Calculated properties

When an O atom (in a molecule with no bond to the surface; bonded to H and C; accepting an H bond from O, donating an H bond to O) of intact adsorbed 2,2,6,6-tetramethyl-3,5-heptanedione (enol) on hydroxyl-terminated α-Al2O3(0001) at a bridging OH coverage of 15.3 nm⁻² (0.73 nm⁻² coverage) is calculated with r²SCAN on r²SCAN+rVV10 geometries, the net Bader charge of the oxygen atom in the ground state is -1.24 e, the final-state Bader charge of O, including the core-hole charge is -0.79 e and the Bader electron gain ΔN of the adsorbate in response to core ionization (overestimates the transferred charge) is 0.07. We ran r²SCAN on r²SCAN+rVV10 geometries on a surface O atom (bonded to Si, and to B of the adsorbate; 1.0 Å below the adsorbate-free surface's top heavy atom) beside intact adsorbed BCl3 on amorphous Si2N2O terminated with 1.7 NH2, 3.4 OH and 3.4 NH per nm² (0.85 nm⁻² coverage) (remark: one small patch, and a learned potential made the glass; the surface is metastable, as it has a lower form; a bond of the surface opens) and found that its net Bader charge of the oxygen atom in the ground state is -1.63 e and its final-state Bader charge of O, including the core-hole charge is -0.93 e. When a surface O atom (bonded to 2 Hf, and to Mo of the adsorbate; accepting an H bond from O; 0.4 Å below the adsorbate-free surface's top heavy atom) beside intact adsorbed MoO2Cl2 on amino-functionalized (001) facet of monoclinic-phase HfO2, carrying 3.8 NH2 bridges and 3.8 OH bridges per nm² (0.95 nm⁻² coverage) is calculated with r²SCAN on r²SCAN+rVV10 geometries (remark: the surface is metastable, as it has a lower form), the net Bader charge of the oxygen atom in the ground state is -1.24 e and the final-state Bader charge of O, including the core-hole charge is -0.79 e. We ran r²SCAN on r²SCAN+rVV10 geometries on a surface O atom (bonded to 5 Mg, and to Al of the adsorbate; 0.3 Å above the adsorbate-free surface's top heavy atom) beside intact adsorbed AlMe2(OiPr) on MgO(100) (clean surface) (0.71 nm⁻² coverage) and found that its net Bader charge of the oxygen atom in the ground state is -1.71 e and its final-state Bader charge of O, including the core-hole charge is -0.98 e. When a substitutional Zr impurity at the Ga site neighboring a native O interstitial in monoclinic Ga2O3 (charge +1, on the Ga site with 6 O at 1.94 to 2.07 Å and the O site with 3 Ga at 1.84 to 1.94 Å, atom: O with 1 O at 1.53 Å, 1 Ga at 2.05 Å and 1 Zr at 2.12 Å, part of the defect) is calculated with DFT-r2SCAN, the net Bader charge on O in the ground state is -0.66 e. We ran DFT-r2SCAN on a substitutional C impurity at the O site neighboring a substitutional Ga impurity at the Hf site in HfZrO4 in Pc, No. 7 (polar orthorhombic phase, Hf and Zr in alternate (001) planes, charge +3, on the O site with 2 Zr at 2.04 to 2.16 Å and 1 Hf at 2.13 Å, atom: O with 1 C at 1.43 Å, 1 Zr at 2.14 Å and 1 Hf at 2.26 Å, 1.4 Å from the defect) and found that its net Bader charge on O in the ground state is -1.28 e and its Δq_Bader(O) relative to the pristine bulk is 0.06 e. We ran r²SCAN on r²SCAN+rVV10 geometries on an O atom (bonded to O, and to Ga of the surface) of intact adsorbed O3 on bare GaN(10-10) (coverage 1.01 per nm²) (remark: at best metastable, as a reacted form is lower) and found that its net Bader charge of the oxygen atom in the ground state is -0.56 e. We ran r²SCAN on r²SCAN+rVV10 geometries on an O atom (bonded to C; one of 3 alike) of intact adsorbed Cr(CO)6 on clean Ru(0001) (0.99 nm⁻² coverage) (remark: at best metastable, as a reacted form is lower) and found that its net Bader charge of the oxygen atom in the ground state is -1.12 e. When a substitutional C impurity at the O site neighboring a substitutional Mo impurity at the In site in bixbyite In2O3 (charge q = +3, host site In (CN 6, d(In–O) = 2.18 Å)) is calculated with DFT-r2SCAN, the average Bader charge of 2 O atoms 3.3 Å from the defect center is -1.26 e, the average Bader charge of 2 O atoms 3.4 Å from the defect center is -1.26 e, the Bader charge on a single O atom at 3.5 Å from the defect centre is -1.26 e, the Bader charge on a single In atom at 3.5 Å from the defect centre is 1.92 e, the Bader charge on a single In atom at 4.1 Å from the defect centre is 1.92 e and the Bader charge on a single O atom at 4.6 Å from the defect centre is -1.27 e. When a surface O atom (bonded to H and Si, and to Ga of the adsorbate; donating an H bond to O; 0.1 Å below the adsorbate-free surface's top heavy atom) beside the adsorbed product of the step O-Ga(NMe2)2* + H → O-Ga(NMe2)(NMeCH2)* + H2 (earlier: Ga(NMe2)3 monomer binds at O-H and loses NMe2 as HNMe2) on hydroxylated α-cristobalite SiO2(101) (single silanols, 4.9 OH/nm²) (0.61 nm⁻² coverage) is calculated with r²SCAN on r²SCAN+rVV10 geometries (remark: the product may have lower forms), the net Bader charge of the oxygen atom in the ground state is -1.46 e and the final-state Bader charge of O, including the core-hole charge is -0.93 e. When Mg on Sc's site next to Zr on Sc's site in cubic Sc2O3 in Ia-3 (charge 0, on the Sc site with 6 O at 2.12 Å and the Sc site with 6 O at 2.08 to 2.16 Å, atom: O with 1 Zr at 2.05 Å, 2 Sc at 2.10 to 2.17 Å and 1 Mg at 2.17 Å, 2.1 Å from the defect) is calculated with DFT-r2SCAN, the net Bader charge on O in the ground state is -1.39 e and the Δq_Bader(O) relative to the pristine bulk is -0.01 e. We ran r²SCAN on r²SCAN+rVV10 geometries on an O atom (bonded to H and C, and to 2 Ta of the surface) of intact adsorbed iPrOH on bare Ta(110) (coverage 0.81 per nm²) (remark: at best metastable, as a reacted form is lower) and found that its net Bader charge of the oxygen atom in the ground state is -1.30 e, its final-state Bader charge of O, including the core-hole charge is -1.03 e and its Bader electron gain ΔN of the adsorbate in response to core ionization (overestimates the transferred charge) is 0.55. When a surface O atom (bonded to H and Ti, and to Zr of the adsorbate; 0.4 Å above the adsorbate-free surface's top heavy atom) beside intact adsorbed ZrCl4 on hydroxylated anatase TiO2(001) surface (4.7 terminal OH/nm²) (0.78 nm⁻² coverage) is calculated with r²SCAN on r²SCAN+rVV10 geometries (remark: the real surface's full reconstruction is left out), the net Bader charge of the oxygen atom in the ground state is -1.27 e and the final-state Bader charge of O, including the core-hole charge is -0.80 e. When a substitutional P impurity at the Si site neighboring a missing Si atom in zircon-type HfSiO4 (in the q = -3 charge state) is calculated with DFT-r2SCAN, the mean Bader charge on the 2 O atoms in the higher-valued of 2 groups at 2.6 Å from the defect centre is -1.38 e, the Bader charge on a single O atom at 3.0 Å from the defect centre is -1.18 e, the Bader charge on a single O atom at 3.2 Å from the defect centre is -1.49 e, the Bader charge on a single Hf atom at 3.2 Å from the defect centre is 2.70 e, the Bader charge on a single O atom at 3.5 Å from the defect centre is -1.49 e and the Bader charge on a single O atom at 4.2 Å from the defect centre is -1.18 e. When a surface O atom (bonded to 3 La, and to Mo of the adsorbate; 0.3 Å above the adsorbate-free surface's top heavy atom) beside intact adsorbed MoO2Cl2 on bare hexagonal La2O3(0001) (coverage 0.83 per nm²) is calculated with r²SCAN on r²SCAN+rVV10 geometries, the net Bader charge of the oxygen atom in the ground state is -1.22 e. When an O atom (bonded to C; one of 2 alike) of intact adsorbed dicobalt hexacarbonyl tert-butylacetylene on bare C54-TiSi2(001) (coverage 0.64 per nm²) is calculated with r²SCAN on r²SCAN+rVV10 geometries (remark: the thin slab distorts; the surface is metastable, as it has a lower form; partly dissociated, with a bond stretched by over 18%), the net Bader charge of the oxygen atom in the ground state is -1.14 e and the max–min spread in initial-state O 1s chemical shifts among like atoms is 0.06 eV.